r2SCAN on r2SCAN+rVV10 geometries predicts that a freestanding Hf₀.₅Zr₀.₅O₂ membrane with (100) faces and 6 cation layers, derived from the antipolar orthorhombic Pbca polymorph (indexed on a 10.0 × 5.2 × 5.1 Å cell, Hf and Zr in alternate planes, with 1 × (3 O replaced by 2 N) on each face per 27 Å² cell) (remark: not checked against measurements; the bare film is only metastable) has a total energy change from the clean film per replacement of 3 O by 2 N, with NH₃ uptake and H₂O release (exothermic if negative) of 5.062 eV.